compound & symmetry & system & theory & quadrupole coupling eQVzz/h of ⁶⁹Ga [MHz] & net spin on the atom (in its Voronoi cell) [electrons] \\
\hline
wurtzite GaN & P63mc & Cd on Ga's site next to interstitial F, charge -1, spin 1/2, about C1 symmetry, nucleus: Ga with 4 N at 1.96 to 2.02 Å and 1 F at 1.99 Å, 2.02 Å from the atom with the most spin & r2SCAN on HSE06 geometries & 16.8 & -0.006 \\